{"compound": "Ga2BeSiN4(110) surface", "space_group": "#33", "method": "r2SCAN", "surface energy [J/m²]": 1.83}
{"compound": "KNa7", "space_group": "Fm-3m", "system": "(111) surface", "method": "r2SCAN", "surface energy [J/m²]": 0.18}
{"compound": "Ti-Re-Os-Pd compound Ti5Re3OsPd", "space_group": "#123", "system": "(110) face", "method": "r2SCAN", "surface energy [J/m²]": 2.86}
{"compound": "Li8Ag32AuF39", "space_group": "P4", "system": "(001) surface", "method": "r2SCAN", "surface energy [J/m²]": 0.33}
{"compound": "CaSrSiO4(100) surface", "space_group": "#62", "method": "r2SCAN", "surface energy [J/m²]": 1.01}
{"compound": "CaBa2B2N4(110) surface", "space_group": "#12", "method": "r2SCAN+rVV10", "surface energy [J/m²]": 0.88}
{"compound": "lutetium yttrium nitride (Lu2YN3)", "space_group": "#164", "system": "(10-12) face", "method": "r2SCAN", "surface energy [J/m²]": 1.24}
{"compound": "Sc-Ni compound ScNi3", "space_group": "#26", "system": "(001) face", "method": "r2SCAN", "surface energy [J/m²]": 2.07}